Calculated properties

At the r²SCAN level, YNi2Pt3 (P6/mmm, No. 191) shows a Vzz at the Pt nucleus of -22.2 ×10²¹ V/m² and an EFG asymmetry (Pt) of 0.39. According to GW (G0W0 from r2SCAN), La3Cu3Sb4 (I-43d, No. 220) has a computed minimum vertical gap between the valence and conduction bands of 0.58 eV, a computed band gap with SOC of 0.46 eV and a computed smallest same-k valence-to-conduction gap with SOC of 0.50 eV. According to r2SCAN with HSE06 band edges, Ti at the Nb position in Mg2NbN3 (C2/c, No. 15) (Δμ at the growth limit of lowest defect ΔHf) (remark: further charges may be stable) has an energy of formation for net charge 0 with the electron chemical potential at the VBM of 1.66 eV and an energy of formation for net charge -1 with the electron chemical potential at the VBM of 1.77 eV. According to r2SCAN with spin–orbit coupling, Ru2Ge3 (Pbcn, No. 60) (remark: The undoped crystal's own electrons and holes change the coefficient by 10 μV/K or more up to 10¹⁸ per cm³ at 600 K and up to 10¹⁹ at 900 K, and the second set's often at heavier doping and lower temperature too. Those values hang on the gap, and on giving electrons and holes the same relaxation time. In the DFT code and without spin-orbit coupling, HSE06 gives these bands a gap of 0.87 eV) has a Seebeck coefficient Sc of the undoped material at 900 K of -28 μV/K. At the HSE level, Fe at the In position in indium sulphide (I41/amd, No. 141) (Wyckoff position 16h (0, 0.02, 0.67)) shows a (0/-1) acceptor level above the valence band of 1.19 eV and a (0/-1) acceptor level below the conduction band of 0.67 eV. At the r2SCAN with HSE06 band edges level, a H vacancy in K2Zn(H2P2O7)2·2H2O (P-1, No. 2) (2i site at (0.45, 0.23, 0.43)) shows a (+1/0) donor level above the valence band of 1.11 eV, a (+1/0) donor level below the conduction band of 6.03 eV, a (0/-1) acceptor level above the valence band of 1.88 eV and a (0/-1) acceptor level below the conduction band of 5.26 eV. At the r2SCAN+rVV10 level, CuPdCl4 (P-1, No. 2) shows a me* (DOS) of 13 m0, a conduction-band effective DOS at room temperature of 1.2e+21 cm^-3, a spacing of the two lowest conduction bands in the spin channel of the CBM of 0.57 eV, a mh* of 2.8 m0, a valence-band density-of-states effective mass of 3.0 m0 and an effective density of states in the valence band at room temperature of 1.3e+20 cm^-3. When ZnO (P63mc) is measured, the defect level below the conduction band is 63.2 meV, or 0.0632 eV (for In, donor, Zn site). At the HSE level, In at the Zn position in B4 zinc(II) oxide (remark: further charges may be stable) shows a (+1/0) donor level above the valence band of 2.49 eV. According to r²SCAN, CaPdAsO6 (P312) has a lowest plasmon energy of 0.52 eV and a transparency bandwidth above the plasmon resonance of 0.05 eV. According to r2SCAN with spin–orbit coupling, Hf3Fe4P4 (Immm, No. 71) has a MAE/V of 0.51 MJ/m³, a magnetic anisotropy energy (MAE) of 0.12 meV per magnetic atom, an anisotropy field Ba of 2.1 T, a dimensionless magnetic hardness (κ) of 1.32 and an upper bound on (BH)_max of 73 kJ/m³. At the r2SCAN with HSE06 band edges level, Hf at the Y position in Gd2S3-type yttrium(III) oxide (4c site at fractional coordinates (0.26, 0.25, 0.95), growth optimized for forming this defect) (remark: further charges may be stable) shows an energy of formation for net charge +1 with the electron chemical potential at the VBM of -3.60 eV and an energy of formation for net charge 0 with the electron chemical potential at the VBM of 0.65 eV. According to r²SCAN, the Mössbauer signal from 197Au nuclei in CrPd3Au2 (Cmmm, No. 65) has a quadrupole splitting ΔEQ of Au of -0.72 mm/s, a Vzz at the Au nucleus of -6.70 ×10²¹ V/m² and an EFG asymmetry (Au) of 0.22.